Simulation summary

bare Si(100), with buckled dimers (p(2×2)), one impact of a neutral 25 eV Ar atom, incident at 30° from the normal, on a line that passes 0.69 Å from Si at the top and 1.27 Å from Si 1.4 Å below the top, slab at 0 K, depths below the host's highest atom, negative above it by r2SCAN molecular dynamics (remark: one trajectory, not a mean) -> gain in potential energy (at 470.5 fs) 9.52 eV
hydroxylated monoclinic HfO2(001), with 7.6 bridging OH per nm², then modified (added HF: 5.7 per nm²), recoil ejection of HfF from the surface, kick along the outward normal to the group HfF as a whole, which has 5 Hf-O and 1 Hf-F bonds to the surface and whose Hf lies 1.93 Å below the highest atom, 1.06 nm² cell at 0 K, one trajectory after a recoil of 13.02 eV by r2SCAN molecular dynamics (remark: may be off, as the trajectory didn't conserve energy well) -> gain in potential energy (at 14.8 fs) 1.58 eV, gain in potential energy (at 31.3 fs) 3.38 eV, gain in potential energy (at 50.8 fs) 4.99 eV, gain in potential energy (at 73.3 fs) 6.59 eV, gain in potential energy (at 103.3 fs) 7.75 eV, gain in potential energy (at 148.3 fs) 8.44 eV